Calculated properties

With r²SCAN-D4//ωB97X-D3(BJ), we obtain for gaseous Al(OAc) (name: (acetato)aluminium) (remark: not checked against measurements) a vertical ionization energy of 7.97 eV and an adiabatic ionization energy of 7.63 eV.
Calculations on gaseous GaClBr2 (name: dibromochlorogallium) with r²SCAN-D4//ωB97X-D3(BJ) (remark: this method's mean absolute error is over its lab check's limit) yield a vertical ionization energy of 10.45 eV.
With CCSD(T)//ωB97X-D3(BJ), we obtain for gaseous AlH2(NHMe) (name: dihydrido(methylamido)aluminium) a vertical ionization energy of 9.25 eV.
With ωB97M-V//ωB97X-D3(BJ), we obtain for gaseous Mo(EtCp)2H2 (name: bis(ethylcyclopentadienyl)dihydridomolybdenum) (remark: not checked against measurements) a vertical ionization energy of 6.13 eV and an adiabatic ionization energy of 5.95 eV.
Calculations on gaseous PdBr (name: palladium monobromide) with B2GP-PLYP-D3(BJ)//ωB97X-D3(BJ) (remark: not checked against measurements; includes a large, rough spin-orbit shift) yield a vertical ionization energy of 9.32 eV and an adiabatic ionization energy of 9.32 eV.
With B2GP-PLYP-D3(BJ)//ωB97X-D3(BJ), we obtain for gaseous MnOCl (name: chlorooxomanganese) (remark: not checked against measurements) a vertical ionization energy of 10.72 eV, a vertical electron affinity of 2.68 eV, an adiabatic electron affinity of 2.81 eV and an anion vertical detachment energy of 3.04 eV.
With PBE0-D3(BJ)//ωB97X-D3(BJ), we obtain for gaseous PCl2 (name: phosphorus dichloride) (remark: not checked against measurements) a vertical ionization energy of 8.86 eV, an adiabatic ionization energy of 8.70 eV, a vertical electron affinity of 1.25 eV, an adiabatic electron affinity of 1.48 eV and an anion vertical detachment energy of 1.67 eV.
Calculations on gaseous BCl2(dmae) (name: dichloro(2-dimethylaminoethoxy)borane) with r²SCAN-D4//ωB97X-D3(BJ) (remark: not checked against measurements) yield a vertical ionization energy of 9.15 eV and an adiabatic ionization energy of 8.85 eV.